Computed values

formula	space group	system	theory	remark	result
Au3SnTa12	Fm-3, no. 202	-	optB88-vdW	doubtful: it includes the strain energy of another functional's geometry	mixing enthalpy with respect to Pm-3n Ta3Sn and Pm-3n Ta3Au 6.317 meV atom⁻¹
HfCo2BSi	I4mm	-	r2SCAN meta-GGA	-	calculated VBM–CBM gap 0.00 eV
Ti2TeSe6	C2/m, no. 12	two-dimensional (2D) nanosheet, 3-layer-thick film	HSE12	-	calculated VBM–CBM gap 0.80 eV
(110) RuNaRb2F6 surface	Fm-3m, no. 225	slab thickness = 12.0 Å	r2SCAN meta-GGA	-	valence band maximum below the vacuum level 4.33 eV
AlNiLaMg	Cmc21, no. 36	-	DFT (PBEsol)	-	volume per atom 19.8 Å3/atom
Al3Ag5Sr2	C222, no. 21	Cd on the Ag site (site 4 of 4), site fraction 1/15	r2SCAN meta-GGA	-	density of states within about 0.4 eV of the Fermi energy 0.328 states/eV per atom
(110) Pd4RhY5 surface	P4/mmm, no. 123	slab thickness = 4.9 Å	HSE06 hybrid DFT	doubtful	density of states within about 0.2 eV of the Fermi energy 0.563 states/eV per atom
Pt9ZnIn2	P4/mmm	neutral Pt vacancy (site 1 of 4), 24-atom cell	DFT (PBEsol)	-	density of states within about 0.4 eV of the Fermi energy 0.770 states/eV per atom
(001) W2Ti surface	I4/mmm, no. 139	slab thickness = 14.2 Å	HSE06 hybrid DFT	-	calculated VBM–CBM gap 0.00 eV
Ba4Ag2Ga	R-3m	Pb substituting for Ag, 1 in 8	r2SCAN meta-GGA	-	substitution energy -0.92 eV
SrTa2O6	P-31m	-	MACE-MPA-0 (machine-learned potential)	-	ΔHf -3.20 eV atom⁻¹
ordered Ga0.6Al0.4As0.6Sb0.4	Imm2, no. 44	neutral interstitial As, 30-site supercell	DFT (PBEsol)	doubtful	total magnetization of the cell 0.262 μ_B; maximum local spin moment 0.034 μ_B
PuSi	Pnma, no. 62	Ge on the Si site, dopant: Ge, 12.5%	r2SCAN meta-GGA	-	density of states within about 0.4 eV of the Fermi energy 1.166 states/eV per atom; spin polarisation of the electronic states near the Fermi level 73.74 %; total magnetization of the cell 47.32 μ_B; maximum local spin moment 5.106 μ_B
AlW	P4/nmm, no. 129	-	DFT (PBEsol)	-	ΔHf -0.10 eV atom⁻¹
(100) AlMoSb surface	I4mm, no. 107	slab thickness = 3.4 Å	r2SCAN meta-GGA	-	density of states within about 0.2 eV of the Fermi energy 0.676 states/eV per atom
α-NdB3O6	-	-	DFT (PBEsol)	-	shortest interatomic distance d_min 1.333 Å